Task: estimate the DFT-r2SCAN result for tantalum at the vanadium position (Ta_V) in NbVFe2 (space group P4/mmm) (1 of 8 replaced) (remark: doubtful).
Answer: electronic density of states near the Fermi level (within about 0.4 eV) 0.818 states/eV per atom, spin polarization ratio near the Fermi energy 20.68 %, total spin moment m_s of the cell 18.8 μ_B and largest local magnetic moment (spin contribution) 2.305 μ_B

Task: estimate the r2SCAN+SOC result for a neutral In vacancy (site 1 of 8) in In8N3Sb5 (space group Cm) (48-atom cell).
Answer: electronic density of states near the Fermi level (within about 0.4 eV) 0.258 states/eV per atom

Task: estimate the DFT-r2SCAN result for a neutral Zn-on-Cr antisite in CrIr2Zn (space group P4/mmm) (32-atom cell).
Answer: electronic density of states near the Fermi level (within about 0.4 eV) 0.672 states/eV per atom

Task: estimate the DFT-PBEsol result for ruthenium at the nickel position (Ru_Ni) in awaruite (Ni3Fe) (1 of 24 replaced).
Answer: electronic density of states near the Fermi level (within about 0.4 eV) 0.929 states/eV per atom, spin polarization ratio near the Fermi energy -46.19 % and largest local magnetic moment (spin contribution) 2.861 μ_B

Task: estimate the DFT (LDA) result for a neutral scandium vacancy (V_Sc) (next to 8 Mg and 6 Sc) in CaMg5Sc4 (space group P4/mmm) (supercell size: 40 atoms).
Answer: electronic density of states near the Fermi level (within about 0.4 eV) 1.136 states/eV per atom

Q: What does DFT-HSE06 give for neutral antisite arsenic on the copper sublattice (As_Cu) in Hf2CuAs4 (space group P-4m2) (supercell size: 28 atoms)?
A: The electronic density of states near the Fermi level (within about 0.4 eV) is 0.280 states/eV per atom.

Task: estimate the DFT-PBEsol result for V substituting for Ti in TiPd6In (space group P4/mmm) (1 in 4).
Answer: electronic density of states near the Fermi level (within about 0.4 eV) 0.529 states/eV per atom

Q: What does DFT-HSE06 give for TaMoCN (space group P-3m1)?
A: The electronic density of states near the Fermi level (within about 0.4 eV) is 0.213 states/eV per atom.

Task: estimate the DFT-HSE06 result for TaW3 (space group P4/mmm).
Answer: electronic density of states near the Fermi level (within about 0.4 eV) 0.327 states/eV per atom

Q: What does GAM give for palladium at the nickel position (Pd_Ni) (next to 6 Ni and 6 Pt) in NiPt (space group Pmc21) (1 of 12 replaced)?
A: The electronic density of states near the Fermi level (within about 0.4 eV) is 1.406 states/eV per atom, the spin polarization ratio near the Fermi energy is -60.81 %, the total spin moment m_s of the cell is 14 μ_B and the largest local magnetic moment (spin contribution) is 0.894 μ_B.

Q: What does r2SCAN+SOC give for a neutral nitrogen vacancy (V_N) (site 2 of 4) in NbW2AlN4 (space group Pm) (supercell size: 32 atoms)?
A: The electronic density of states near the Fermi level (within about 0.4 eV) is 0.316 states/eV per atom.

Task: estimate the mBEEF result for Tl substituting for Al in ScFe2Al4 (space group I4/mmm) (1 in 16).
Answer: electronic density of states near the Fermi level (within about 0.4 eV) 0.513 states/eV per atom, spin polarization ratio near the Fermi energy -10.91 %, total spin moment m_s of the cell 16.77 μ_B and largest local magnetic moment (spin contribution) 2.294 μ_B

Task: estimate the HISS result for indium at the zinc position (In_Zn) (site 3 of 3) in Sr2Pd4Zn5 (space group Fmmm) (1 of 15 replaced).
Answer: electronic density of states near the Fermi level (within about 0.4 eV) 0.302 states/eV per atom

Q: What does DFT (LDA) give for tungsten at the iron position (W_Fe) in L10 NiFe (1 of 16 replaced)?
A: The electronic density of states near the Fermi level (within about 0.4 eV) is 0.957 states/eV per atom, the spin polarization ratio near the Fermi energy is -27.38 %, the total spin moment m_s of the cell is 44.96 μ_B and the largest local magnetic moment (spin contribution) is 2.531 μ_B.

Q: What does HSE12 give for a neutral B vacancy in ScRhNi2B (space group P4/mmm) (30-atom cell)?
A: The electronic density of states near the Fermi level (within about 0.4 eV) is 0.289 states/eV per atom.

Task: estimate the DFT-r2SCAN result for lanthanum at the scandium position (La_Sc) in MgScRhIn3 (space group Pmma) (1 of 4 replaced).
Answer: electronic density of states near the Fermi level (within about 0.4 eV) 0.356 states/eV per atom

Q: What does r2SCAN+SOC give for nitrogen at the carbon position (N_C) (site 4 of 4) in Ti2TaNbC4 (space group Pmm2) (1 of 16 replaced)?
A: The electronic density of states near the Fermi level (within about 0.4 eV) is 0.284 states/eV per atom.

Task: estimate the DFT-PBEsol result for a neutral Ni vacancy (3-fold site) in HfTi2Ni2Si3 (space group Pm) (32-atom cell).
Answer: electronic density of states near the Fermi level (within about 0.4 eV) 0.832 states/eV per atom

Task: estimate the LAK result for W2SiN (space group P2).
Answer: electronic density of states near the Fermi level (within about 0.4 eV) 0.356 states/eV per atom

Task: estimate the DFT-PBEsol result for AgZn2GaO4 (space group Fmm2) (remark: doubtful: it relaxed to a cell whose proportions differ from the given one's by over 8%).
Answer: electronic density of states near the Fermi level (within about 0.4 eV) 0.303 states/eV per atom

Q: What does DFT-PBEsol give for lutetium at the tin position (Lu_Sn) in Cr3Si-type Mo3Sn (1 of 8 replaced)?
A: The electronic density of states near the Fermi level (within about 0.4 eV) is 0.584 states/eV per atom.

Task: estimate the DFT-PBEsol result for RuNi3InSi7 (space group Cmc21) (dopants on mutually distant sites).
Answer: electronic density of states near the Fermi level (within about 0.4 eV) 0.290 states/eV per atom and E_int of the pair (< 0 for attraction) -0.222 eV

Q: What does DFT-PBEsol give for lithium at the gold position (Li_Au) (11-fold site) in MgAu7Al2 (space group Fmmm) (1 of 21 replaced)?
A: The electronic density of states near the Fermi level (within about 0.4 eV) is 0.296 states/eV per atom.

Q: What does r2SCAN+rVV10 give for TaMoS2Te2 (space group Pm)?
A: The electronic density of states near the Fermi level (within about 0.4 eV) is 0.528 states/eV per atom.

Task: estimate the r2SCAN+SOC result for sodium at the tantalum position (Na_Ta) in WC-type tantalum(III) nitride (1 of 18 replaced).
Answer: electronic density of states near the Fermi level (within about 0.4 eV) 0.204 states/eV per atom

Q: What does DFT-r2SCAN give for UOs2Si2 (space group Fmmm)?
A: The electronic density of states near the Fermi level (within about 0.4 eV) is 0.586 states/eV per atom and the largest local magnetic moment (spin contribution) is 2.139 μ_B.

Q: What does r2SCAN+D3(BJ) give for a neutral Sc-on-Pt antisite in Sc5PtPd2 (space group Fmmm) (32-atom cell)?
A: The electronic density of states near the Fermi level (within about 0.4 eV) is 1.025 states/eV per atom.

Task: estimate the DFT-r2SCAN result for vanadium(II) selenide (space group Pnma).
Answer: electronic density of states near the Fermi level (within about 0.4 eV) 0.770 states/eV per atom

Task: estimate the OFR2 result for CaZn11 (space group I41/amd).
Answer: electronic density of states near the Fermi level (within about 0.4 eV) 0.195 states/eV per atom

Task: estimate the SG4 result for a neutral niobium vacancy (V_Nb) in Nb2Ni3Si Laves phase (supercell size: 36 atoms).
Answer: electronic density of states near the Fermi level (within about 0.4 eV) 1.107 states/eV per atom

Q: What does DFT-HSE06 give for Pb substituting for Al in Fe2AlB2 (space group P4/mbm) (1 in 6)?
A: The electronic density of states near the Fermi level (within about 0.4 eV) is 0.133 states/eV per atom, the spin polarization ratio near the Fermi energy is 22.42 %, the total spin moment m_s of the cell is 19.01 μ_B and the largest local magnetic moment (spin contribution) is 1.841 μ_B.

Task: estimate the DFT-HSE06 result for neutral antisite phosphorus on the zinc sublattice (P_Zn) in Pd5ZnP (space group P4/mmm) (supercell size: 28 atoms).
Answer: electronic density of states near the Fermi level (within about 0.4 eV) 0.245 states/eV per atom